Calculated properties

At the HSE06 level, Sc2InAgSe4 in P2/m (remark: doubtful: the gap is so narrow that the bands may be inverted) shows a harmonic average of the effective mass of holes over crystal directions of 0.204 mₑ.
According to r2SCAN, Y4N2STe2 in C2/m has a harmonic average of the effective mass of holes over crystal directions of 0.385 mₑ.
At the vdW-DF-C09 level, Na₂SiMoN₄ in I-4 shows a harmonic average of the effective mass of holes over crystal directions of 1.552 mₑ.
At the PBEsol level, triclinic WO3 in P-1 (remark: doubtful) shows a harmonic average of the effective mass of holes over crystal directions of 2.050 mₑ.
According to r2SCAN+D3(BJ), GaSCl in Amm2 (+0.75% (001) biaxial strain) has a harmonic average of the effective mass of holes over crystal directions of 1.696 mₑ, an E_strained − E_unstrained of 0.486 meV atom⁻¹ and an average in-plane stress (tensile positive) of 0.582 GPa.
According to AM05, Pb₃STeSe in C2/m (-1.2% (100) biaxial strain) has a harmonic average of the effective mass of holes over crystal directions of 0.123 mₑ.
At the r2SCAN level, BaSrHfS₄ in Cmcm (remark: doubtful) shows a harmonic average of the effective mass of holes over crystal directions of 0.839 mₑ.
At the AM05 level, InSeO3F in P-1 shows a harmonic average of the effective mass of holes over crystal directions of 2.632 mₑ.
According to HSE06, NaCaAs in F-43m (remark: doubtful) has a harmonic average of the effective mass of holes over crystal directions of 2.265 mₑ.
At the LMBJ level, NaSr₂Pb₂B₃N₆ in Fmmm shows a harmonic average of the effective mass of holes over crystal directions of 0.627 mₑ.
At the rev-vdW-DF2 level, MoH3F3 in R3m (at 8 GPa) shows a harmonic average of the effective mass of holes over crystal directions of 1.488 mₑ.
According to r2SCAN+D3(BJ), CuAgN2C2O2 in P-1 (P-1 order with 100% unlike pairs) has a harmonic average of the effective mass of holes over crystal directions of 1.442 mₑ and a ΔE relative to the C2/m configuration of -11.53 meV atom⁻¹.
At the r2SCAN level, CaNiCl6 in R-3 (remark: doubtful: two programs disagree under PBEsol) shows a harmonic average of the effective mass of holes over crystal directions of 7.518 mₑ and an isotropic Poisson ratio (VRH) of 0.308.
According to r2SCAN+D3(BJ), CH3F in P21/c (remark: doubtful) has a harmonic average of the effective mass of holes over crystal directions of 3.528 mₑ.
At the PBEsol level, Ba2La2O5 in P21/c (-0.75% biaxial strain in the (001) plane) (remark: doubtful) shows a harmonic average of the effective mass of holes over crystal directions of 2.655 mₑ.
According to r2SCAN+D3(BJ), C22H12S4 in P-1 (at 3 GPa) (remark: doubtful: the cell isn't fully relaxed) has a harmonic average of the effective mass of holes over crystal directions of 3.512 mₑ.
At the HSE06+D3 level, C₇H₆FN₃O₄S₂ in P1 (+2.4% (001) biaxial strain) (remark: doubtful) shows a harmonic average of the effective mass of holes over crystal directions of 7.511 mₑ.
At the LDA level, NaCd₂AlTe₄ in I-42m shows a harmonic average of the effective mass of holes over crystal directions of 0.269 mₑ.
According to LDA, Pb₃ZnSSe₃ in Cm has a harmonic average of the effective mass of holes over crystal directions of 0.420 mₑ.
According to LDA, SiTe in Cmc21 (remark: doubtful: the gap is so narrow that the bands may be inverted) has a harmonic average of the effective mass of holes over crystal directions of 0.439 mₑ.
At the PBEsol level, Li₂CuTaS₄ in Pc (remark: doubtful) shows a harmonic average of the effective mass of holes over crystal directions of 1.696 mₑ.
At the r2SCAN+D3(BJ) level, CH3SiNO in Pnma shows a harmonic average of the effective mass of holes over crystal directions of 2.614 mₑ.
At the HSE06 level, MgAlInGeO₆ in R3 (remark: doubtful) shows a harmonic average of the effective mass of holes over crystal directions of 1.800 mₑ.
According to vdW-DF-cx, Cu₃NO₃Se in R3c has a harmonic average of the effective mass of holes over crystal directions of 2.511 mₑ.